First-principles data

| crystal | system | method | remark | result |
|---|---|---|---|---|
| otherwise H-covered Si(110) | reaction SiH3* + H* → SiH2* + H2(g) (elimination from an adsorbed fragment; the group's H leaves with the other site's H) at two bonded surface atoms (Si-SiH3 and Si-H), 1.25 nm² cell | transition-state theory on r2SCAN+rVV10 | not checked against measurements | log10 of the rate constant of crossing the barrier in s⁻¹ (400 °C) -6.7; log10 of the rate constant of crossing the barrier in s⁻¹ (600 °C) -2.2; log10 of the rate constant of crossing the barrier in s⁻¹ (800 °C) 0.6; log10 of the rate constant of crossing the barrier in s⁻¹ (1000 °C) 2.6 |
| α-quartz SiO₂(0001) with 9.7 Q2 silanols (OH groups) per nm² | etch step (*O)2Si(OH)2 + HF(g) + HF(g) → (*O)2SiF(OH) + HF(g) + H2O(g) (HF replacing OH, with a second HF as the proton's relay), 1.44 nm² supercell | transition-state theory on RPBE//r2SCAN+rVV10 | r2SCAN+rVV10 missed its lab check on barriers; the products lie above the transition state | log10 of the rate constant of crossing the barrier in s⁻¹ (from the adsorbed state, 25 °C) -2.0; log10 of the rate constant of crossing the barrier in s⁻¹ (from the adsorbed state, 250 °C) 3.8; log10 of the rate constant of crossing the barrier in s⁻¹ (from the adsorbed state, 600 °C) 6.8 |
| Si₀.₅Ge₀.₅(100)-(2×1) surface, each dimer atom capped by one H | etch step (*Ge)(*GeH)(*Si)SiH + HF(g) + HF(g) → (*Ge)(*GeH)(*Si)SiF + HF(g) + H2(g) (HF replacing H, with a second HF as the proton's relay), initial bond lengths at one Si site: Si–H 1.49 Å, Si–Si 2.36 Å, Si–Ge 2.40 and 2.45 Å, cell area 1.22 nm² | transition-state theory on HSE06-D3(BJ)//r2SCAN+rVV10 | r2SCAN+rVV10 missed its lab check on barriers; one random arrangement of the alloy | log10 of the rate constant of crossing the barrier in s⁻¹ (from the adsorbed state, 25 °C) -8.3; log10 of the rate constant of crossing the barrier in s⁻¹ (from the adsorbed state, 250 °C) 0.1; log10 of the rate constant of crossing the barrier in s⁻¹ (from the adsorbed state, 600 °C) 4.6 |